Task: estimate the r²SCAN result for Ga1 Mn6 Nb6 Si4 Zn1 (112̄0) (P3, trigonal).
Answer: surface energy γ 2.42 J/m²

Task: estimate the r2SCAN+U result for Mg1 O4 Si1 V1 (001) (Imma, orthorhombic).
Answer: surface energy γ 1.43 J/m²

Q: What does r²SCAN give for the (01-15) surface of Mn4Rh3Pt (R-3m)?
A: The surface energy γ is 2.14 J/m².

Task: estimate the r²SCAN result for Al9 Ca4 Mn3 Y2 (111) (C2/m, monoclinic).
Answer: surface energy γ 1.16 J/m²

Q: What does r2SCAN+rVV10 give for Be1 Br1 F1 (110) (Pbcm, orthorhombic)?
A: The surface energy γ is 0.09 J/m².

Task: estimate the r²SCAN result for Ga3 Mn1 Ni2 (0001) (P3̄m1, trigonal) (remark: perhaps lowered by a distortion).
Answer: surface energy γ 1.12 J/m²

Q: What does r²SCAN give for As2 Ba1 Hg2 O8 (112̄0) (R3̄, rhombohedral)?
A: The surface energy γ is 0.42 J/m².

Q: What does r²SCAN give for Cu1 Ir2 Ta9 (101̄3) (P3̄c1, trigonal)?
A: The surface energy γ is 2.96 J/m².

Task: estimate the r2SCAN+U result for the (010) surface of NiV2O6 (P-1).
Answer: surface energy γ 0.52 J/m²

Q: What does r²SCAN give for the (13-2) surface of MnAl2 (C2/c)?
A: The surface energy γ is 1.23 J/m².

Task: estimate the r2SCAN+rVV10 result for the (001) surface of Ca3Pm3Tl2ON (P4mm).
Answer: surface energy γ 0.99 J/m²

Task: estimate the r²SCAN result for Bi1 Nb1 O6 Re1 (001) (P1̄, triclinic).
Answer: surface energy γ 0.61 J/m²

Q: What does r²SCAN give for the (100) surface of CsPdF4 (C2/c)?
A: The surface energy γ is 0.21 J/m².

Task: estimate the r²SCAN result for the (211) surface of CuAl2O4 (I41/amd).
Answer: surface energy γ 1.67 J/m²

Q: What does r²SCAN give for As2 Cs2 Ni1 (130) (Cmcm, orthorhombic) (no spin) (remark: may be polar)?
A: The surface energy γ is 0.30 J/m².

Task: estimate the r2SCAN+rVV10 result for Ag1 Br1 Pb3 Se3 (310) (Pm3̄m, cubic) (remark: perhaps lowered by a distortion).
Answer: surface energy γ 0.28 J/m²

Q: What does r²SCAN give for Co2 Cu2 H5 Ni6 (010) (Cmmm, orthorhombic)?
A: The surface energy γ is 1.20 J/m².

Q: What does r²SCAN give for Ge1 Nb4 Te8 (110) (Imm2, orthorhombic)?
A: The surface energy γ is 0.30 J/m².

Q: What does r²SCAN give for Co1 La1 Si2 (100) (Cmcm, orthorhombic)?
A: The surface energy γ is 1.47 J/m².

Q: What does r²SCAN give for bilayer Ruddlesden-Popper Sr₃Mo₂O₇ (001)?
A: The surface energy γ is 0.84 J/m².

Task: estimate the r²SCAN result for wurtzite copper(I) hydride (101̄0).
Answer: surface energy γ 0.55 J/m²

Q: What does r²SCAN give for Al2 Co2 Si1 (112̄0) (P3̄m1, trigonal) (no spin)?
A: The surface energy γ is 2.06 J/m².

Task: estimate the r²SCAN result for Cu2 In3 La3 (101̄0) (P6̄2m, hexagonal) (remark: perhaps lowered by a distortion).
Answer: surface energy γ 0.94 J/m²

Task: estimate the r²SCAN result for B2 Ni5 O10 Zr1 (110) (Pmc2₁, orthorhombic) (remark: may be polar).
Answer: surface energy γ 1.17 J/m²

Q: What does r²SCAN give for Ba3 In3 Mg2 (010) (Cmcm, orthorhombic)?
A: The surface energy γ is 0.43 J/m².

Task: estimate the r²SCAN result for a (112̄4) slab of rubidium auride (RbAu) (P6₃/mmc, hexagonal).
Answer: surface energy γ 0.18 J/m²

Task: estimate the r²SCAN result for B1 Os3 Si2 Zr3 (112̄1) (P6̄2m, hexagonal).
Answer: surface energy γ 2.25 J/m²

Task: estimate the r²SCAN result for Co1 Ir1 (101̄0) (P6̄m2, hexagonal).
Answer: surface energy γ 2.37 J/m²

Task: estimate the r²SCAN result for Cr8 La1 Si8 Th3 (001) (P4/mmm, tetragonal).
Answer: surface energy γ 1.91 J/m²

Task: estimate the r²SCAN result for Al1 Fe3 Ti2 (202̄3) (P6₃/mmc, hexagonal).
Answer: surface energy γ 2.56 J/m²

Task: estimate the r²SCAN result for Al3 Ni2 Y1 (303̄1) (P6/mmm, hexagonal) (no spin).
Answer: surface energy γ 1.70 J/m²

Q: What does r²SCAN give for Ni1 O2 Rb1 (332) (I4̄2d, tetragonal) (remark: may be polar)?
A: The surface energy γ is 0.67 J/m².